At the r2SCAN+rVV10 level, a single CuInP2S6-type layer of CuInP2S6 (at +4% biaxial strain, uniform polarization reversal at fixed lattice, starting with the dipole pointing up, s is the path length over all atoms) (remark: not checked against measurements) shows an energy relative to the start at s = 0.36 Å of 44.9 meV per 10-atom cell, an energy relative to the start at s = 0.79 Å of 190.4 meV per 10-atom cell, an energy relative to the start at s = 1.22 Å of 248.6 meV per 10-atom cell, an energy relative to the start at s = 1.55 Å of 250.7 meV per 10-atom cell, an energy relative to the start at s = 2.04 Å of 249.6 meV per 10-atom cell and an energy relative to the start at s = 2.34 Å of 247.9 meV per 10-atom cell.